tetragonal Ti3Cu2Al [P4/mmm] by DFT-r2SCAN → nearest-neighbour Ti–Cu distance 2.70 Å, closest Al–Al contact distance 2.79 Å
Rb2CaNpO6 [Fm-3m] by DFT-r2SCAN → ε1 at 633 nm 4.2, ε″(633 nm) 0.73
monoclinic Tl2FeSbF6 [P2_1/m], 121Sb Mössbauer spectrum by r2SCAN+rVV10 → Sb Mössbauer shift δ (w.r.t. InSb) -8.33 mm/s, electric quadrupole interaction parameter eQV_zz for antimony 30.35 mm/s, Sb-site Vzz -69.2 ×10²¹ V/m², asymmetry parameter η of the Sb EFG tensor 0.04
orthorhombic Ca3Cu2Sb3 [Cmcm] by DFT-r2SCAN → nearest-neighbour Cu–Sb distance 2.63 Å, nearest-neighbour Ca–Sb distance 3.08 Å, nearest-neighbour Ca–Cu distance 3.10 Å
MnCr2VO8 [Cmmm] by DFT-HSE06 → computed band gap in one spin channel 2.21 eV
triclinic CuPt2F12 [P-1] by r2SCAN+U+rVV10 → Cu magnetic moment 0.85 μ_B, Pt magnetic moment 0.34 μ_B
monoclinic Ni5Cu2Ga2 [C2/m] by DFT-r2SCAN → nearest-neighbour Ni–Ga distance 2.41 Å, nearest-neighbour Ni–Cu distance 2.45 Å, closest Ni–Ni contact distance 2.49 Å
tetragonal Ni5Zn4Al [P4/mmm] by DFT-r2SCAN (remark: metallic, and in good metals electrons carry most of the heat) → ratio of bulk to shear moduli (K/G) 2.71, speed of longitudinal sound waves 5.54 km/s, transverse sound velocity 2.75 km/s, mean sound velocity vm 3.09 km/s, Debye temperature TD 406 K, minimum lattice thermal conductivity κ_min 1.2 W/mK
monoclinic C10H13Cl3N4Ni [Cc] by r2SCAN+rVV10 → electron DOS mass mde 11 mₑ, effective conduction band density of states (300 K) 8.6e+20 cm^-3, energy of the next same-spin conduction band above the lowest conduction band 0.00 eV, energy offset to the CBM of the other spin channel 1.50 eV, valence-band hole effective mass 4.0 mₑ, mdh* 4.5 mₑ
tetragonal Nb5Mo4Ni [P4/mmm] by DFT-r2SCAN → density of electronic states at εF 0.74 per eV per atom
monoclinic RhIr3Si4 [Pm] by DFT-r2SCAN → DOS at EF with SOC 0.21 per eV per atom, cohesive energy including spin-orbit coupling 6.12 eV per atom
hexagonal Nb3NiAl3Si2 [P-62m] by DFT-r2SCAN → Si-site Vzz -1.39 ×10²¹ V/m², asymmetry parameter η of the Si EFG tensor 0.00
tetragonal Ba2Zn5Ga3 [P-4m2] by DFT-r2SCAN → mean Bader atomic volume of barium 26.3 Å^3, mean Bader atomic volume of zinc 19.9 Å^3, mean Bader atomic volume of gallium 22.3 Å^3
orthorhombic CoSn4 [Ccce] by DFT-r2SCAN → mean atomic volume 22.4 Å^3/atom
cubic CaTi2Al20 [Fd-3m] by DFT-r2SCAN → bare plasma frequency ωpl 2.91 eV, root-mean-square Fermi velocity 4.14 ×10⁵ m/s, λ × ρ0 27.8 ×10⁻¹⁶ Ω m²
triclinic C16H15Br3S2 [P-1] by r2SCAN+rVV10 → average net Bader charge per C atom -0.04 e, average net Bader charge per H atom 0.01 e, average net Bader charge per S atom 0.29 e, average net Bader charge per Br atom -0.02 e
orthorhombic V2BC [Cmcm] by DFT-r2SCAN → absorptive part of the interband relative permittivity at 0.5 eV 55, absorptive part of the interband relative permittivity at 0.75 eV 35, absorptive part of the interband relative permittivity at 1 eV 23, absorptive part of the interband relative permittivity at 1.25 eV 26, absorptive part of the interband relative permittivity at 1.5 eV 30, absorptive part of the interband relative permittivity at 2 eV 22
tetragonal La5In2Sb [I4/mcm], 121Sb Mössbauer spectrum by DFT-r2SCAN → Sb Mössbauer shift δ (w.r.t. InSb) 1.38 mm/s, electric quadrupole interaction parameter eQV_zz for antimony 4.48 mm/s, Sb-site Vzz -10.2 ×10²¹ V/m², asymmetry parameter η of the Sb EFG tensor 0.00
tetragonal MgCu5Al2 [P4/mmm] by DFT-r2SCAN → unscreened Drude ħω_p 8.10 eV, lowest principal unscreened plasma frequency 7.88 eV, lowest plasmon energy 15.10 eV, fraction of incident sunlight absorbed by an opaque specimen 27 %, visible light transmittance of a 10 nm film 31 %, width of the photon-energy range with hyperbolic dispersion 0.00 eV
monoclinic Zn3GaAl [C2/m] by DFT-r2SCAN → bare plasma frequency ωpl 6.84 eV, root-mean-square Fermi velocity 10.4 ×10⁵ m/s, λ × ρ0 11.8 ×10⁻¹⁶ Ω m², smallest principal plasma frequency 6.60 eV, largest principal value of ωp 7.27 eV, ρλ along the most favorable axis 10.5 ×10⁻¹⁶ Ω m²
cubic Y2MnSe4 [Fd-3m] by r2SCAN+rVV10 shifted to the HSE06 gap → coefficient of direct absorption for 589 nm light 0.25 per μm, ideal solar conversion efficiency of a 0.5 micron thick PV cell without phonon-assisted absorption 10.3 %
monoclinic calcium magnesium disilicate [C2/c] by DFT-r2SCAN → formation energy from the elements -3.11 eV per atom; vs expt.: formation enthalpy = -3206.2 kJ/mol (diopside, 298 K)
tetragonal KNaMoO2F4 [P4/nmm] by DFT-r2SCAN → electron effective mass m* 12.00 mₑ
trigonal LuFePoO6 [P-31c] by r2SCAN+U → electron DOS mass mde 0.65 mₑ, effective conduction band density of states (300 K) 1.3e+19 cm^-3, energy of the next same-spin conduction band above the lowest conduction band 0.09 eV, valence-band hole effective mass 9.7 mₑ, mdh* 11 mₑ, effective density of states in the valence band at room temperature 9e+20 cm^-3
monoclinic Li4MgTeO6 [C2] by DFT-r2SCAN → electron effective mass me* at 10° to [101] 0.58 mₑ, me* along b 0.66 mₑ, electron effective mass me* at 10° to [10−1] 0.86 mₑ
monoclinic dirubidium uranium hexachloride [P2_1/c] by r2SCAN+U → U magnetic moment 1.88 μ_B
K2NiF4-type Ba2RuO4 [I4/mmm] by DFT-r2SCAN → absorptive part of the interband relative permittivity at 3 eV 2.5, absorptive part of the interband relative permittivity at 5 eV 2.5
V3Al2C [P4132] by DFT-r2SCAN → reflectivity (450 nm) 49 %, reflectivity (550 nm) 48 %, reflectivity (633 nm) 51 %, reflectivity (650 nm) 51 %
monoclinic MnNiAs6 [C2/m] by DFT-r2SCAN → n(As 4p) per atom summed over filled states 3.4, occupied As 4p band centre relative to EF -3.94 eV
rhombohedral Cs4SrH6 [R-3c] by r2SCAN+rVV10 → mean Bader atomic volume of cesium 41.2 Å^3, mean Bader atomic volume of strontium 19.8 Å^3, mean Bader atomic volume of hydrogen 18.4 Å^3
orthorhombic Ca3Au2Zn [Pnma] by DFT-r2SCAN → n(Au 5d) per atom summed over filled states 9.8, occupied Au 5d band centre relative to EF -4.83 eV, n(Zn 3d) per atom summed over filled states 10, occupied Zn 3d band centre relative to EF -7.73 eV
orthorhombic SrAg2SiS4 [I222] by DFT-r2SCAN → electron effective mass m* 0.30 mₑ